Simulation summary

W3Al8, (100)-oriented slab, thickness ≈ 13 Å, indexed as {320} in the underlying tetragonal cell, Ti substituted for the outermost Al by PBEsol → work function 3.63 eV